Simulation summary

PBEsol+SOC run on CoAgCu4 [Amm2], SL with (m, n) = (1, 1) finished: density of states within about 0.4 eV of the Fermi level = 0.726 states/eV per atom, largest spin moment on one atom = 1.432 μB, largest orbital moment on one atom, in size = 0.095 μB
DFT-PBEsol run on CoRuNiAl [P4/mmm], SL with (m, n) = (2, 2) finished: density = 8.662 g/cm³, mean distance to the nearest neighbour = 2.469 Å, lattice constant a = 4.078 Å, lattice constant c = 11.33 Å, mean distance from Ru to its 8 nearest neighbours = 2.534 Å, mean distance from Co to its 8 nearest neighbours = 2.433 Å
DD-PBE0 run on CsRbC2N2 [Pc], 2 + 2 superlattice finished: theoretical band gap = 8.65 eV
DFT (LDA) run on cubic perovskite LAO finished: mean electron effective mass = 0.52 m_e
PET-OMat-S (machine-learned potential) run on Pb2Si5Ge5 [Pm], SL with (m, n) = (1, 1) finished: bulk modulus = 56 GPa
DFT-PBEsol run on NbCrB3 [C2/m], 2 + 2 superlattice finished: theoretical band gap = 0.00 eV
SevenNet-0+D3(BJ) (machine-learned potential) run on AgGaSeS [Pmm2], SL with (m, n) = (1, 1) finished: shear modulus (Hill average) = 13.35 GPa, Young's modulus (Hill average) = 37.21 GPa, highest zone-centre vibration of the computed cell = 298.3 cm⁻¹, Poisson's ratio (Hill average) = 0.393, longitudinal speed of sound in a polycrystal = 3.799 km/s, transverse speed of sound in a polycrystal = 1.593 km/s
r²SCAN-L run on WNi4 [Immm] (remark: doubtful: it includes the strain energy of another functional's geometry) finished: formation energy = 0.02 eV/atom
DFT-PBEsol run on Ti4ZnRh [P4/mmm], SL with (m, n) = (1, 1) finished: formation energy = -0.40 eV/atom
SCAN run on LaRh2Si2O [I4/mmm] finished: density of states within about 0.4 eV of the Fermi level = 0.380 states/eV per atom
DFT-HSE06 run on UCuSn [P63/mmc] (remark: doubtful: it includes the strain energy of another functional's geometry) finished: formation energy = -0.28 eV/atom
DFT-r2SCAN run on Ba2LiCuAs2 [C2/m], SL with (m, n) = (1, 1) finished: mean distance from Cu to its 4 nearest neighbours = 2.374 Å, mean distance from Li to its 4 nearest neighbours = 2.439 Å